compound  space group  system  functional  result
LiRh2As  Fm-3m  -  r²SCAN+rVV10  density of states N(E) averaged over approximately E_F ± 0.2 eV 0.509 states/eV per atom; mean Fermi speed 3.035 10⁵ m/s
(110)-oriented Heusler Ni2MnSn surface  -  slab thickness = 4.2 Å  PBE  density of states N(E) averaged over approximately E_F ± 0.2 eV 0.745 states/eV per atom; spin polarisation of the electronic states near the Fermi level -17.13 %; largest atomic spin magnetic moment 3.816 μB